Compound & Case & Method & Remark & Result \\
\hline
a free-standing (101) film of 8 cation layers cut from polar orthorhombic (Pca21) HfO2 & polar axis c, with 3 HF taken up on each face per 36 Å² cell & r²SCAN+rVV10 & not checked against measurements; it may have no barrier to the lower form; only metastable & mean nearest-neighbor cation–anion distance in cation layer 1 from the polarization's positive face 2.073 Å; mean nearest-neighbor cation–anion distance in cation layer 2 from the polarization's positive face 2.115 Å; mean nearest-neighbor cation–anion distance in cation layer 3 from the polarization's positive face 2.123 Å; mean nearest-neighbor cation–anion distance in cation layer 4 from the polarization's positive face 2.122 Å; mean nearest-neighbor cation–anion distance in cation layer 5 from the polarization's positive face 2.118 Å; mean nearest-neighbor cation–anion distance in cation layer 6 from the polarization's positive face 2.104 Å \\
vacuum-separated ZrO2 (111) slab containing 5 cation planes and constructed from the nonpolar orthorhombic structure (space group Pbcn) & O exchanged for NH on both surfaces at 2 per 48 Å² each, indexed to lattice parameters 5.0, 5.6 and 5.2 Å & r²SCAN+rVV10 & not checked against measurements; the Pbcn crystal isn't quite a minimum; it may have no barrier to the lower form; only metastable & mean cation–anion bond length in cation layer 1 (numbered from the surface, average of the two faces) 2.087 Å; mean cation–anion bond length in cation layer 2 (numbered from the surface, average of the two faces) 2.104 Å; mean cation–anion bond length in cation layer 3 (numbered from the surface, average of the two faces) 2.099 Å \\
freestanding Ga2O3 membrane with (-201) faces and 6 cation layers, taken from the β polymorph (C2/m) & indexed on a 12.2 × 3.0 × 5.8 Å cell, 2×1 cell, with 2 × (O replaced by NH) on each face per 45 Å² cell & r²SCAN+rVV10 & not checked against measurements & mean cation–anion bond length in cation layer 1 (numbered from the surface, average of the two faces) 1.927 Å; mean cation–anion bond length in cation layer 2 (numbered from the surface, average of the two faces) 1.930 Å; mean cation–anion bond length in cation layer 3 (numbered from the surface, average of the two faces) 1.930 Å \\
freestanding (001)-oriented Hf0.5Zr0.5O2 thin film 6 cation layers thick, cut from the ferroelectric orthorhombic Pca2_1 phase & alternating hafnium and zirconium planes, polar direction c, 1 by 2 cell of area 53 Å² in which the positive face gains 2 OH⁻ and the negative face gains 2 H⁺ & r²SCAN+rVV10 & not checked against measurements & mean nearest-neighbor cation–anion distance in cation layer 1 from the polarization's positive face 2.080 Å; mean nearest-neighbor cation–anion distance in cation layer 2 from the polarization's positive face 2.141 Å; mean nearest-neighbor cation–anion distance in cation layer 3 from the polarization's positive face 2.139 Å; mean nearest-neighbor cation–anion distance in cation layer 4 from the polarization's positive face 2.137 Å; mean nearest-neighbor cation–anion distance in cation layer 5 from the polarization's positive face 2.153 Å; mean nearest-neighbor cation–anion distance in cation layer 6 from the polarization's positive face 2.084 Å \\
(100)-cut slab of θ-Al2O3 (C2/m) with 6 cationic layers and vacuum on both sides & 11.8 × 2.9 × 5.6 Å cell setting, 2×1 lateral supercell, uptake of 2 H2O per 33 Å² of each surface & r²SCAN+rVV10 & not checked against measurements & mean cation–anion bond length in cation layer 1 (numbered from the surface, average of the two faces) 1.843 Å; mean cation–anion bond length in cation layer 2 (numbered from the surface, average of the two faces) 1.850 Å; mean cation–anion bond length in cation layer 3 (numbered from the surface, average of the two faces) 1.850 Å \\